formula; space group; method; vertex-corrected QSGW band gap [eV]; minimum direct band gap from QSGW with vertex corrections [eV]; measured
CsH; Pm-3m; QSGW with the vertex; 5.02; 5.02; CsH (Fm-3m): band gap = 4.4 eV (at zero pressure)
orthorhombic BeNaBN2; No. 69; QSGW with the vertex; 5.76; 6.08; -